When the gas-phase reaction AlH2(CH2CHCH2) → AlH + CH3CHCH2 is calculated with ωB97M-V//PBE0-D3(BJ) (remark: this method missed its lab check), the enthalpy of reaction at 298 K is 129.1 kJ mol⁻¹.